A (110)-oriented surface of HfPdCu intermetallic (No. 107) (7.1 Å thick film) was studied in r²SCAN+SOC, where its vacuum work function equals 4.34 eV.

The (100) surface of RhCu3 (I4/mmm) (7.3 Å film) was studied in DFT (LDA), where its vacuum work function equals 5.12 eV.

A (001)-oriented surface of IrB2 (iridium boride) (No. 59) (8.0 Å thick film) was studied in DFT-PBEsol, where its vacuum work function equals 4.44 eV.

Within DFT-HSE06, a (001) slab of Ca3Mg2In2 intermetallic (thickness t ≈ 10 Å (ordered-cell indices), Li substitution at the outermost Ca sites) is found to have a vacuum work function of 3.41 eV.

Within DFT-HSE06, the (010) surface of Pd4CuSn (C2/m) (8.6 Å film) is found to have a vacuum work function of 4.34 eV.

Within DFT-HSE06, a (001)-oriented surface of HfNbSn intermetallic (No. 139) (22.7 Å thick film) is found to have a vacuum work function of 3.78 eV.

Within r²SCAN+D4, a (11-20)-oriented surface of LuLaO2 (lutetium lanthanum oxide) (No. 166) (6.7 Å thick film) is found to have a vacuum work function of 2.87 eV.

A (101) slab of Ru2PtAl3 intermetallic (parent-cubic {310} orientation, thickness of about 11 Å, with replacement of the outermost aluminum by copper) was studied in DFT-r2SCAN, where its vacuum work function equals 4.32 eV.

Within OFR2, a (110)-oriented surface of RuH (ruthenium hydride) (No. 225) (7.0 Å thick film) is found to have a vacuum work function of 4.30 eV.

Within DFT-PBEsol, a (10-10)-oriented surface of Sr2Zn6Ga3 intermetallic (No. 189) (6.7 Å thick film) is found to have a vacuum work function of 3.43 eV.

A (10-10)-oriented surface of Ca2RuGa3 intermetallic (No. 194) (9.5 Å thick film) was studied in MS-B86bl, where its vacuum work function equals 2.51 eV.

the (010) ordered Sb2Se1.5Te1.5 surface (No. 71) (9.1 Å thick film) was studied in HLE17, where its vacuum work function equals 5.36 eV.

A (100)-oriented surface of Ta8Ag intermetallic (No. 139) (9.6 Å thick film) was studied in WC, where its vacuum work function equals 3.39 eV.

A (110) film of Zr4N (about 11 Å thick, with Hf for the outermost Zr) was studied in DFT-HSE06, where its vacuum work function equals 3.17 eV.

A (110)-oriented surface of TiNb2Ru3 intermetallic (No. 123) (10.7 Å thick film) was studied in MS0, where its vacuum work function equals 4.40 eV.

Within DFT-r2SCAN, a (110)-oriented surface of Hf5RuRh4 intermetallic (No. 123) (4.6 Å thick film) is found to have a vacuum work function of 3.93 eV.